- Al3In2GaSe6, sheet: PET-MAD-S 1.6 (machine-learned potential) mixing enthalpy ΔH_mix with respect to In₅GaSe₆ and Al₅GaSe₆ in the same 2D structure -7.773 meV atom⁻¹
- Al₂In₃GaSe₆, two-dimensional structure: DFT (PBEsol) mixing enthalpy ΔH_mix with respect to In₅GaSe₆ and Al₅GaSe₆ in the same 2D structure -6.793 meV atom⁻¹